DFT results

cubic Laves phase ZrCo2 by DFT-LDA -> density of states within about 0.4 eV of the Fermi level 1.274 states/eV per atom
Ga2AlB2P5 in #8, (0 1 0) facet, film 3.5 angstroms in thickness by HSE -> mean distance to the nearest neighbour 2.008 Å, distance between the film's outermost nuclei 2.505 Å, shortest distance between two atoms 1.864 Å
Cu2Ga2TeS3 in C2 by r²SCAN -> volume 20.6 Å³/atom
MnNiSe4 in #12 by HSE (remark: doubtful) -> largest spin moment on one atom 3.526 μB
LaRhGa5 in #123, neutral vacant La site, 28-atom host supercell by r²SCAN -> mean outward shift of the defect site's first shell of neighbours -0.178 Å, largest shift of a host atom 0.298 Å
Yb3LuO4Cl4 in Pm by r²SCAN-L (remark: 4f levels left out) -> computed band gap 4.72 eV
LaAlWO6 in #149 by r²SCAN -> formation energy -3.07 eV/atom
InGa4NAs4 in #160 by PET-MAD-S 1.6 (machine-learned potential) -> elastic constant C44 35.43 GPa, Poisson's ratio (Hill average) 0.257, Vickers hardness (empirical estimate) 6.311 GPa, longitudinal speed of sound in a polycrystal 4.802 km/s, transverse speed of sound in a polycrystal 2.748 km/s, elastic Debye temperature 328.3 K
TiNi4P2 in #136, As-for-P substitution, 1/8 substitution by HSE -> density of states within about 0.4 eV of the Fermi level 0.529 states/eV per atom
V in Im-3m by DFT-LDA -> density of states within about 0.4 eV of the Fermi level 1.635 states/eV per atom
MnFe2Ni in #166, (11-20) facet, film 4.9 angstroms in thickness by GGA-PBEsol (remark: doubtful) -> work function 4.27 eV
PtMn in #123, Cr-for-Pt substitution, 1/16 substitution by GGA-PBEsol -> lattice constant a 2.731 Å, lattice constant c 3.698 Å, mean distance from the doped site to its 12 nearest neighbours 2.676 Å, change in volume per atom -0.774 %